[DFT-HSE06] monoclinic ZrO2 in P21/c, Al on Zr's site, charge 0, spin 1/2, about C1 symmetry, nucleus: Zr with 7 O at 2.05 to 2.32 Å, 2.32 Å from the atom with the most spin (remark: a lower, rearranged state exists): quadrupolar coupling constant of ⁹¹Zr = -38.7 MHz, quadrupole asymmetry parameter = 0.46, site spin magnetisation (Voronoi-cell integration) = -0.011 electrons, PAW-sphere s spin population of the atom = -0.002 electrons, spin-up minus spin-down p occupation in the atom's PAW sphere = -0.001 electrons, d-orbital spin population in the atom's PAW sphere = -0.008 electrons
[PBEsol on HSE06 geometries] ordered Hf0.5Zr0.5O2 in Pc, N on the O site (N_O), polar orthorhombic phase, Hf and Zr in alternate (001) planes, charge +2, spin 1/2, on the O site with 2 Hf and 1 Zr at a mean 2.11 Å, about C1 symmetry, nucleus: Zr with 7 O at 2.02 to 2.45 Å, 3.25 Å from the atom with the most spin: quadrupolar coupling constant of ⁹¹Zr = -56.9 MHz, site spin magnetisation (Voronoi-cell integration) = 0.011 electrons